Calculated properties

Within HSE, near-interfacial V_O in an amorphous HfO2/Al2O3 bilayer, both layers amorphous (0.5 Å into the amorphous Al2O3 from interface 2, at a site bonded to 2 Al + 1 Hf) (remark: one site in one model; a metastable level; the glass itself may hold the carrier; this method missed its lab check; includes rebonding) is found to have a vertical CTL (-1 → -2) referenced to the VBM of a-HfO2 of 5.69 eV, an energy gained by relaxing the defect in charge state -2 from the geometry of charge state -1 of 0.80 eV, a vertical CTL (-2 → -1) referenced to the VBM of a-HfO2 of 3.98 eV, an energy gained by relaxing the defect in charge state -1 from the geometry of charge state -2 of 0.91 eV and a configuration-coordinate difference ΔQ between the -1 and -2 charge states of 6.9 amu^½ Å.